DFT results

According to DFT (r2SCAN), orthorhombic intermetallic Ta2NbWRu2 (Cmmm) has a DOS near E_F (about ±0.4 eV) of 0.697 states/eV per atom.

At the r2SCAN+SOC level, the Hf_Sc defect in tetragonal intermetallic ScRhPt2 (P4/mmm) (1 in 8) shows a DOS near E_F (about ±0.4 eV) of 0.734 states/eV per atom.

At the DFT-PBEsol level, the Ce_Zr defect in cubic ZrN (1 in 16) shows a DOS near E_F (about ±0.4 eV) of 0.360 states/eV per atom.

According to r2SCAN+D3(BJ), a neutral V-on-Ti antisite (site 3 of 3) in HfTi3VN5 (Cm) (30-atom cell) has a DOS near E_F (about ±0.4 eV) of 0.398 states/eV per atom.

According to TM, the Co_Cu defect in orthorhombic lanthanum copper oxide (La2Cu2O5) (Pbam) (1 in 8) has a DOS near E_F (about ±0.4 eV) of 0.214 states/eV per atom, a spin polarisation in the vicinity of the Fermi level of -17.68 %, a M_tot per cell of 0.138 μ_B and a largest atomic spin magnetic moment of 0.741 μ_B.

According to DFT-PBEsol, the Ir_Mg^{0} defect (next to 3 Ir and 5 Rh) in rhombohedral intermetallic Mg4IrRh3 (R-3m) (32-atom cell) has a DOS near E_F (about ±0.4 eV) of 0.725 states/eV per atom.

At the DFT (r2SCAN) level, the Va_Si^{0} defect (9-fold site) in hexagonal cobalt zirconium silicide (Co6ZrSi4) (P-6m2) (33-atom cell) shows a DOS near E_F (about ±0.4 eV) of 0.728 states/eV per atom.

According to DFT (r2SCAN), the B_i^{0} defect in rhombohedral intermetallic Pt3Au (R-3m) (36-atom cell) has a DOS near E_F (about ±0.4 eV) of 1.008 states/eV per atom.

According to TM, the Li_Fe defect in cubic Fe (Fm-3m) (1 in 27) has a DOS near E_F (about ±0.4 eV) of 1.187 states/eV per atom, a spin polarisation in the vicinity of the Fermi level of 15.73 % and a largest atomic spin magnetic moment of 1.195 μ_B.

At the DFT (r2SCAN) level, Mo substituting for Al in Pt3Al (I4/mcm) (1 in 8) shows a DOS near E_F (about ±0.4 eV) of 0.497 states/eV per atom.

At the r2SCAN+SOC level, cubic intermetallic ScZrIrAg (F-43m) shows a DOS near E_F (about ±0.4 eV) of 0.689 states/eV per atom.

At the DFT (r2SCAN) level, the Na_Ta defect in A15 Ta3Sn (1 in 24) shows a DOS near E_F (about ±0.4 eV) of 0.816 states/eV per atom.